DFT results

crystal	symmetry	system	theory	remark	result
MnFe4Pt4Ni	P4mm	Ru substituting for Fe (site 2 of 4), 12.5% Ru	r2SCAN	not the ground state	electronic DOS in a window of about ±0.4 eV centered on the Fermi energy 0.654 states/eV per atom; DOS spin polarization near EF -33.68 %; net magnetic moment of the simulation cell (spin only) 34.41 μB; max. atomic spin moment ms 3.875 μB
Y4Ru3In	P4/mmm	substitutional Ge impurity at the In site (Ge(In)), 1 out of 4	rMS-RPBEl	-	electronic DOS in a window of about ±0.4 eV centered on the Fermi energy 0.551 states/eV per atom
Nb6C5N	P-31m	neutral C monovacancy (V(C)) (site 1 of 3), supercell of 36 atoms	PBEsol	-	electronic DOS in a window of about ±0.4 eV centered on the Fermi energy 0.433 states/eV per atom
Ca2AuZn4Si3	P-4m2	-	HSEsol	-	electronic DOS in a window of about ±0.4 eV centered on the Fermi energy 0.201 states/eV per atom